Crystal  Symmetry  System  Method  Remark  Result
RuSi  Pm$\bar{3}$m, #221  $\mathrm{Ta_{Ru}}$, Δμ$_i$ ≤ 0 and vacancy E$_f$ ≥ 0 as the only bounds on the rich limits, no limits from other compounds  PBEsol on r²SCAN geometries  not checked against measurements  solution energy (Ru-rich, Ta from bulk Ta) 1.29 eV; solution energy (Si-rich, Ta from bulk Ta) 0.37 eV
GaSb  -  $\mathrm{Si_{Sb}}$–$\mathrm{Vac_{Sb}}$ complex, charge state 0  r²SCAN  -  Bader charge of Ga (one atom 6.4 Å from the defect's centre) 0.30 e; Bader charge of Sb (one atom 6.4 Å from the defect's centre) -0.31 e; Bader charge of Sb (one atom 6.5 Å from the defect's centre) -0.32 e
a-Al$_2$O$_3$ on a-InGaZnO$_4$  -  O atom (bonded to 3 Al at 1.78 to 1.83 Å; 5.3 Å into the amorphous Al2O3 from the interface) in a stack  r²SCAN ΔSCF on HSE06 geometries  atoms' shifts narrowly missed their lab check; one small model of the interface  core-level O 1s binding-energy shift (relative to the mean line inside the amorphous Al2O3) 0.06 eV
TiAl  P4/mmm  L10 structure, in biaxial tension in (100), equal strains in the plane, free along its normal  r²SCAN  run without spin, though a magnetic state lies lower at the highest stress  distance between the Ti-Al neighbours that the load stretches most (at 0% biaxial strain) 2.842 Å; distance between the Ti-Al neighbours that the load stretches most (at 0.8% biaxial strain) 2.865 Å; distance between the Ti-Al neighbours that the load stretches most (at 2% biaxial strain) 2.899 Å; distance between the Ti-Al neighbours that the load stretches most (at 4% biaxial strain) 2.955 Å; distance between the Ti-Al neighbours that the load stretches most (at 6% biaxial strain) 3.012 Å; distance between the Ti-Al neighbours that the load stretches most (at 8% biaxial strain) 3.069 Å
dangling bond of Si3≡Si• type near the Si(001)/HfSiO$_4$ interface  -  0.5 Å into the Si from interface 2, the lower (001) face of Si against HfSiO4, total charge 0, reaction: Si-H + H′2 → Si-H′ + HH′  r²SCAN+rVV10  one path at one site in one model; the same calculation in HSE06 missed its lab check  forward barrier 2.44 eV; reverse barrier 2.45 eV; reaction energy (final less initial state) -0.01 eV
AlN  -  $\mathrm{Li_{Al}}$–$\mathrm{Mg_{Al}}$ complex, charge -1, spin 1, about Cs symmetry, nucleus: Mg with 4 N at 2.01 to 2.05 Å, part of the defect, 2.02 Å from the atom with the most spin  HSE06  -  quadrupole coupling eQVzz/h of ²⁵Mg 5.57 MHz; field-gradient asymmetry η 0.71; net spin on the atom (in its Voronoi cell) 0.003 electrons; net s spin on the atom (in its PAW sphere) -0.001 electrons; net d spin on the atom (in its PAW sphere) 0.002 electrons
non-crystalline In-Zn oxide of metal composition In:Zn = 1:1  -  O atom (bonded to 4 In; 3.93 Å from the defect) at an O vacancy with one H 4.6 Å away (charge -1; as H on metal; the missing O was bonded to 3 In and 1 Zn; the metals nearest to the vacant site are In at 1.7 Å, In at 2.3 Å, In at 2.5 Å, In at 2.5 Å and Zn at 3.5 Å)  LAK on r²SCAN geometries  such values missed their lab check; a learned potential made the glass; it may ionize in a larger cell; metals trap two of the electrons, and in HSE06 such forms are almost never as stable as charge +1  quadrupole coupling C_Q of ¹⁷O -1.28 MHz
hydroxylated α-cristobalite SiO$_2$(101) (single silanols, 4.9 OH/nm²)  -  reaction O-H* + Si(OMe)4 → O-Si(OMe)3* + MeOH (first ligand exchange), A$_{cell}$ = 1.63 nm²  transition-state theory on HSE06-D3(BJ)//r²SCAN+rVV10  r2SCAN+rVV10 missed its lab check on barriers; a higher saddle may lie on the way  log10 of the rate constant of crossing the barrier in s⁻¹ (from the adsorbed state, 100 °C) -2.8; log10 of the rate constant of crossing the barrier in s⁻¹ (from the adsorbed state, 200 °C) 0.2; log10 of the rate constant of crossing the barrier in s⁻¹ (from the adsorbed state, 300 °C) 2.2; log10 of the rate constant of crossing the barrier in s⁻¹ (from the adsorbed state, 400 °C) 3.6
vitreous ZrSiO$_4$  -  one Ne atom, at one cell's bottleneck, in a ring of 5 Zr and 5 O atoms, centred 1.6 Å from the nearest atom of the undisturbed glass, closest contact Ne to O 2.31 Å  rev-vdW-DF2 on r²SCAN+rVV10 geometries  not checked against measurements; a learned potential made the glass; bonds of the glass change  barrier to permeation (highest point of the easiest path through the glass, relative to the free gas) 0.90 eV; barrier to diffusion (highest point of the easiest path through the glass, relative to the lowest site) 0.98 eV
MFM capacitor at V = 0 (film: Pca21 Hf$_{0.5}$Zr$_{0.5}$O$_2$ (001), both electrodes: TiN (111) with Ti termination)  -  8 cation planes thick, ordered alloy, rock-salt TiN strained to fit the film, abrupt single-domain model, polarization counted from cubic fluorite, with 1 O removed for each outermost cation at its top interface, at the bottom electrode  spin-polarized r²SCAN+rVV10 on geometries relaxed without spin  the same calculation in r2SCAN+rVV10 missed its lab check; a band edge is near the Fermi level in r2SCAN+rVV10, so carriers may spill into the film; electrons in the film probably pin an interface's barrier; includes any change in the interface's bonding  change in the electron barrier on polarization switching (pointing away from the electrode minus toward it) 0.37 eV
carbon-doped polar orthorhombic ZrO$_2$ (space group Pca2_1), C on 3.12% of anion sites, compensating V_O on 3.12% of O sites  -  0 GPa, relaxed Zr$_{32}$C$_2$O$_{60}$ supercell, single domain, 1-axis on the long axis, 3-axis on the polarization vector as defined from cubic fluorite  r²SCAN+rVV10  not checked against measurements  piezoelectric constant d33 -1.0 pm/V; piezoelectric constant d31 -0.2 pm/V; piezoelectric constant d32 -2.8 pm/V; piezoelectric constant d15 -0.3 pm/V; piezoelectric constant d24 13.1 pm/V; piezoelectric constant d33,f of a clamped film (along c) -2.03 pm/V
ZnTe  -  $\mathrm{Sc_{Zn}}$, M$_{tot}$ = 0 μ_B at q = +1, M$_{tot}$ = 1 μ_B at q = 0  r²SCAN  such barriers missed their lab check, and real ones can be far lower  classical capture barrier from the configuration-coordinate curves (electron capture at charge +1) 0.04 eV; Marcus capture barrier (electron capture at charge +1) 0.04 eV
cubic Y2O3  Ia-3  vanadium (V, which isn't a vacancy) on Y's site, on the Y site with 6 O neighbours at a mean 2.28 Å, net spin 2 μB at charge 0 and 3 μB at charge -1  DD-r²SCAN  such barriers missed their lab check, and real ones can be far lower  classical capture barrier from the configuration-coordinate curves (electron capture at charge 0) 0.14 eV; Marcus capture barrier (electron capture at charge 0) 0.12 eV
InP  -  $\mathrm{In_{P}}$, charge -1, spin 1/2, about Cs symmetry, nucleus: In with 4 P at 2.55 to 2.56 Å, 6.51 Å from the atom with the most spin, mean of 2 alike  DD-PBE0 on HSE06 geometries  the isotropic part lacks core polarization  isotropic ¹¹⁵In hyperfine coupling a 73.6 MHz; axial ¹¹⁵In hyperfine coupling b (A∥ = a + 2b) 6.85 MHz
Rh  Fm$\bar{3}$m, #225  freestanding 3.95 nm (111) film, thickness of 18 atomic planes  PBEsol on rescaled r²SCAN geometries  not checked against measurements  excess energy over the bulk crystal (0 K) 0.103 eV/atom; excess energy per nominal surface area (0 K) 2.41 J/m²
Si(110), with one H on each top Si atom, then modified (H replaced by F: 4.8 per nm²)  -  recoil ejection of SiF from the surface, kick along the outward normal to the group SiF as a whole, which has 3 Si-Si bonds to the surface and whose Si lies 1.29 Å below the highest atom, 1.25 nm² cell at 0 K, one trajectory after a recoil of 9.502 eV  r²SCAN molecular dynamics  -  largest displacement in the slab (as the SiF comes clear) 0.49 Å